Computed values

Yb-substituted GaN in the zinc blende structure, with an Yb cation site fraction of 33.3%, zero pressure, one Ga32Yb16N48 SQS by DFT-PBEsol (remark: not checked against measurements) → energy relative to the wurtzite phase 62.1 meV per formula unit
GaN, layered hexagonal, buckling suppressed by constraint, Er dopant on 16.7% of cation sites, zero pressure, one Ga40Er8N48 SQS by HSE06 on r²SCAN+rVV10 geometries (remark: this method missed its lab check; 4f levels left out) → calculated band gap (counting any defect levels) 2.35 eV
wurtzite Al0.83Sc0.17N alloyed with Lu at 4.17% of the cation sites, zero pressure, one Al38Sc8Lu2N48 SQS by DFT-PBEsol (remark: the same calculation in r2SCAN+rVV10 missed its lab check) → optical permittivity perpendicular to c 5.12, optical permittivity along c 5.35
single Mo adatom on the Cu_0.75Ir_0.25 top layer of Cu(111) by DFT-PBEsol (remark: not checked against measurements; the adatom is metastable, as it's lower once it enters or rearranges the surface; it may sink or react before it hops; the added element's arrangement is assumed) → hopping diffusion barrier in the easiest direction 0.569 eV, barrier for exchange with a surface atom 1.000 eV